r2SCAN+rVV10 with HSE06 band edges predicts that SnS2/WSi2N4 bilayer has a conduction band discontinuity ΔEc (positive if higher in SnS2) of -1.97 eV.